First-principles data

*CH3OH → *CH3O + *H on Mo(110) predosed with oxygen to 10.7 atoms nm⁻², slab area 1.12 × 10⁻¹⁴ cm² per cell by optB88-vdW//rev-vdW-DF2 (remark: the same calculation in rev-vdW-DF2 missed its lab check on clean surfaces' barriers; the layer has a lower arrangement that the search missed; any barrier to entering the layer is left out) => saddle-point energy with respect to the gaseous reactant -0.38 eV
reaction Ru(CH2CHCHCH2)(PhEt)* → Ru(CH2CHCHCH)(PhEt)* + H* on Ru(0001) precovered with 3.8 NH per nm², 1.59 nm² cell, PhEt: ethylbenzene by optB88-vdW//rev-vdW-DF2 (remark: the same calculation in rev-vdW-DF2 missed its lab check on clean surfaces' barriers) => saddle-point energy with respect to the gaseous reactant -1.61 eV